Within r2SCAN ΔSCF on r2SCAN+rVV10 geometries, a surface Hf atom (bonded to 6 O, and to N of the adsorbate; 1.8 Å below the adsorbate-free surface's top heavy atom; one of 2 alike) beside the adsorbed product of the step O-Hf(NEtMe)3* + O3 → O-Hf(NEtMe)2(NMeCHMe-OOOH)* (earlier: Hf(NEtMe)4 binds at O-H and loses NEtMe as HNEtMe) on hydroxylated monoclinic HfO2(-111) surface (2.3 terminal OH/nm², 2.3 bridging OH/nm²) (adsorbed at a surface density of 0.76 × 10¹⁴ per cm²) (remark: its lab check passed, but had no case like this; the product may have lower forms; less sure for a transition metal in a compound) is found to have a core-level Hf 4f7/2 binding-energy shift (relative to the substrate's own line) of 0.03 eV, an initial-state part of the Hf 4f7/2 shift (relative to the substrate's own line) of 0.05 eV and a final-state (screening) part of the Hf 4f7/2 shift (relative to the substrate's own line) of -0.02 eV.